Simulation summary

Q: What does DFT-r2SCAN give for orthorhombic PrRuSn (Pnma)?
A: The elastic constant (C44) is 37.8 GPa, the elastic constant (C55) is 35.1 GPa and the elastic constant (C66) is 57.0 GPa.

Q: What does r2SCAN+rVV10 give for monoclinic C₁₀H₈IN₃NiO (C2/m)?
A: The electrons per atom (filled shells, Ni 3d) is 8.5, the band centre from the valence band top (filled shells, Ni 3d) is -1.35 eV, the electrons per atom (filled shells, C 2p) is 2.6, the band centre from the valence band top (filled shells, C 2p) is -5.61 eV, the electrons per atom (filled shells, O 2p) is 3.9 and the band centre from the valence band top (filled shells, O 2p) is -6.52 eV.

Q: What does DFT-HSE06 give for monoclinic Pb₂MgSnCl₈ (P2/m)?
A: The theoretical least direct gap is 3.94 eV, the theoretical band gap with spin-orbit coupling is 3.23 eV and the theoretical least direct gap with spin-orbit coupling is 3.50 eV.

Q: What does DFT-r2SCAN give for tetragonal HfCr₂Al₄ (I4/mmm)?
A: The states at the Fermi level is 0.16 per eV per atom.